Computed values

LDA gives a thin (010)-oriented layer of Fe2Co (thickness ≈ 8 Å, indexed as {110} in the underlying cubic cell) a work function of 5.21 eV.
PBE gives a (110)-oriented Au surface (space group Im-3m, #229) (film 7.0 angstroms in thickness) a surface energy of 0.78 J/m2. When Au (Fm-3m) is measured, the mean surface energy is 1.37 J/m².
PBE predicts that the (11-20) surface of Zn2SeTe (space group P3m1) (6.2 Å film) has an electron affinity of 3.44 eV.
PBE gives Na3AgLi4S4 (space group P-43m, #215) a calculated band gap of 2.24 eV.
LDA gives a (001)-oriented MnGe surface (space group P213, #198) (film 4.8 angstroms in thickness) a magnetic moment of 1.27 μB/atom.
PBEsol predicts that P substituting for C in a sheet of C (1 in 32) has an electron affinity of 4.32 eV.
r2SCAN predicts that a (110)-oriented TiNbSi4 surface (space group F222, #22) (film 8.3 angstroms in thickness) has a work function of 4.13 eV.
RPBE predicts that KBi4O6I (space group P6/mmm, #191) has a hole mass (harmonic mean over directions) of 1.535 m_e.
PBEsol gives a (11-20)-oriented SrLa surface (space group P-6m2, #187) (film 5.8 angstroms in thickness) a surface energy of 0.61 J/m2.
PBE predicts that the (010) surface of Cu2InAlO4 (space group C2/m) (4.6 Å film) has an electron affinity of 4.39 eV.
PBEsol predicts that a sheet of Sn3S5Se (remark: doubtful) has an electron affinity of 5.27 eV.
PBEsol gives zinc incorporated on the aluminum sublattice (site 4 of 4) in ordered AlP0.75Sb0.25 (space group R3m, #160) (1-in-16 replacement) a lattice constant a of 3.947 Å, a lattice constant c of 39.56 Å, a mean distance from the doped site to its 4 nearest neighbours of 2.372 Å and a change in volume per atom of -0.665 %.